Formula & Symmetry & Method & Remark & Formation energy [eV/atom] \\
\hline
K2NiF4-type Rb$_2$MgF$_4$ & I4/mmm & PBE+D3(BJ) & - & -3.17 \\
Pt4IrAl3 & P3m1 & MACE-MPA-0 (machine-learned potential) & - & -0.65 \\
Pt$_3$PdSi$_4$ (platinum palladium silicide) & Pm & DFT (PBE) & - & -0.64 \\
Ge1 Hf2 O6 & C2 & MACE-MPA-0 (machine-learned potential) & - & -2.95 \\
B2 N1 P1 & Cm & DFT (r2SCAN) & doubtful: it includes the strain energy of another functional's geometry & -0.35 \\
Zr4Mo2ON & P-3m1 & DFT-LDA & doubtful: it includes the strain energy of another functional's geometry & -1.05 \\
Ir$_2$TlPb$_2$ intermetallic & P$\bar{3}$m1 & PET-OMat-S (machine-learned potential) & - & 0.35 \\
PdCuIn intermetallic & P3m1 & RPBE & doubtful: it includes the strain energy of another functional's geometry & -0.18 \\